DFT results

DFT (PBEsol) gives the band of the Si-N stretch of NH2 bonded to Si (mixed with the motion of the slab's own bonds; one mode per cell) at the reacting site after the step N-H* + HfCp(NMe2)3 → N-Hf(C5H5)(NMe2)2* + HNMe2 on β-Si₃N₄(0001) with surface densities of 6.0 nm⁻² for NH₂ and 6.0 nm⁻² for NH (1.5 nm² cell) (remark: not checked against measurements; the product may have lower forms; rough, from few k-points) an absolute IR intensity A per cell (E ∥ surface, both directions summed) of 130 km/mol. r2SCAN+rVV10 gives the band of the symmetric Si-Cl stretch of Cl bonded to Si (mixed with the motion of the slab's own bonds; Si-Si stretch of Si bonded to three Cl and Si; one mode per cell) at the reacting site after the step SiHCl3(g) → SiCl3* + H* (at the two atoms of one dimer (bare Si and bare Si)) on clean Si(001)-(2×1) surface (2.4 nm² cell) (remark: not checked against measurements; this method's intensities are noisy on Si and Ge, and weak ones by twofold or more; the product may have lower forms; less sure, as it couples to atoms that were held) an infrared band strength per cell for out-of-plane polarisation of 3.5 km/mol. DFT (PBEsol) gives the band of the antisymmetric deformation of CH3 bonded to N (the lower in wavenumber of 2 such; one mode per cell) at the reacting site after the step O-Hf(C5H5)(NMe2)2* → O-HfH(C5H5)(NMe2)* + MeN=CH2 (earlier: HfCp(NMe2)3 binds at O-H and loses NMe2 as HNMe2) on α-cristobalite SiO₂(101) with a single-silanol density of 4.9 nm⁻² (1.6 nm² cell) (remark: not checked against measurements; the product may have lower forms) an infrared band strength per cell for out-of-plane polarisation of 0.4 km/mol.